DFT results

Task: estimate the r²SCAN result for BiBr6CsLi2 (space group #148) (-0.5% biaxial strain in the (10-10) plane) (remark: without LO-TO splitting).
Answer: highest optical phonon frequency at Γ 247 cm-1

Q: What does TM give for HfAuGa (space group F-43m)?
A: The harmonic mean of the directional hole effective masses is 0.709 m₀.